Calculated properties

tetragonal intermetallic BaCoGa<sub>6</sub> [P4/mmm]
functional: r2SCAN
minimum cobalt–gallium bond distance d<sub>min</sub>: 2.55 Å
distance between nearest gallium atoms: 2.56 Å
minimum barium–gallium bond distance d<sub>min</sub>: 3.36 Å

monoclinic GdVO<sub>8</sub>Se<sub>2</sub> [P2<sub>1</sub>/m]
functional: r2SCAN
E<sub>VBM</sub> − E<sub>VBM</sub>(opposite spin): 0.01 eV
absolute difference between majority- and minority-spin CBM energies: 0.00 eV

tetragonal intermetallic Ni<sub>5</sub>Cu<sub>2</sub>Ga [I4/mmm]
functional: r2SCAN
plasma frequency: 4.35 eV
root mean square (RMS) electron velocity on the Fermi surface: 3.95 ×10⁵ m/s
figure of merit ρ<sub>0λ</sub>: 12.0 ×10⁻¹⁶ Ω m²
smallest intraband plasma frequency: 4.31 eV
highest plasma frequency ω<sub>p</sub> in any direction: 4.42 eV
ρλ along the most favorable axis: 11.7 ×10⁻¹⁶ Ω m²

NaYP2S6 [P-1]
functional: r2SCAN
modulus of elasticity in shear: 16.5 GPa
Young's modulus E: 41.7 GPa
Poisson's ratio: 0.26
mass per unit volume: 2.68 g cm⁻³
incompressibility K: 28.1 GPa
Ranganathan–Ostoja-Starzewski anisotropy index: 0.59

rhombohedral potassium thallium mercury bromide K<sub>3</sub>Tl<sub>3</sub>HgBr<sub>8</sub> [R-3m]
functional: r2SCAN+rVV10
m<sub>e</sub>*: 1.10 m_e

tetragonal rubidium sodium holmium fluoride Rb<sub>2</sub>NaHoF<sub>6</sub> [I4/m]
functional: r2SCAN
energy spacing of the two uppermost valence bands: 0.00 eV

Cu2Mg3Si4O14 [C2/c]
functional: r2SCAN
volume: 11.3 Å3/atom

trigonal Ga<sub>3</sub>Pu
functional: r2SCAN
mean atoms-in-molecules (AIM) charge on Pu: 1.11 e
mean atoms-in-molecules (AIM) charge on Ga: -0.37 e

monoclinic calcium nickel germanide Ca<sub>3</sub>Ni<sub>2</sub>Ge<sub>4</sub> [C2/m]
functional: r2SCAN
imaginary part of the dielectric constant due to interband transitions at 3 eV: 11
imaginary part of the dielectric constant due to interband transitions at 5 eV: 7.0

orthorhombic intermetallic LaAu<sub>3</sub>Al<sub>2</sub> [Cmmm]
functional: r2SCAN
theoretical band gap in the presence of spin-orbit coupling: 0.00 eV

Hf3SbS8 [R-3m]
functional: r2SCAN+rVV10
remark: metallic, and in good metals electrons carry most of the heat
ratio of bulk to shear moduli (K/G): 1.72
longitudinal acoustic velocity: 3.46 km/s
transverse sound velocity: 1.98 km/s
average sound velocity: 2.20 km/s
θ<sub>D</sub>: 230 K
minimum lattice thermal conductivity κ<sub>min</sub>: 0.51 W/mK

tetragonal intermetallic Sc<sub>2</sub>HfPt<sub>9</sub> [P4/mmm]
functional: r2SCAN
⟨V<sub>Bader</sub>⟩(Sc): 9.1 Å³
⟨V<sub>Bader</sub>⟩(Hf): 11.2 Å³
⟨V<sub>Bader</sub>⟩(Pt): 17.8 Å³

VP2O7 [C2/c]
functional: r2SCAN+U
valence-band hole effective mass at an angle of 4° to c: 18 m_e

orthorhombic yttrium scandium antimonide Y<sub>3</sub>ScSb<sub>2</sub> [Ibam]
functional: r2SCAN+rVV10
size of the Sb NMR quadrupolar coupling C<sub>Q</sub>: 40.1 MHz
highest Sb NQR frequency: 11.3 MHz

tetragonal intermetallic VRh<sub>3</sub>Al<sub>2</sub> [P4/mmm]
functional: r2SCAN
DOS(E<sub>F</sub>): 0.36 per eV per atom

antiperovskite Sr3SnO [Pm-3m]
functional: r2SCAN+rVV10
imaginary part of the dielectric constant due to interband transitions at 0.5 eV: 7.9
imaginary part of the dielectric constant due to interband transitions at 0.75 eV: 6.6
imaginary part of the dielectric constant due to interband transitions at 1 eV: 7.0
imaginary part of the dielectric constant due to interband transitions at 1.25 eV: 7.3
imaginary part of the dielectric constant due to interband transitions at 1.5 eV: 7.5
imaginary part of the dielectric constant due to interband transitions at 2 eV: 8.0